Calculated properties

Within LDA, indium(II) sulfide (space group P6$_3$/mmc, No. 194) (at the lattice parameters of InSe) is found to have a C13 of 2.59 GPa, a C33 of 2.08 GPa and a C44 of 5.12 GPa.
Within PBE, Ge$_2$BiSb$_3$Te$_8$ (space group Cm, No. 8) (pressurized to 1.5 GPa) is found to have a maximum first-shell Bi–neighbour separation r$_{max}$ of 3.283 Å and a dilatation ΔV/V of -3.835 %.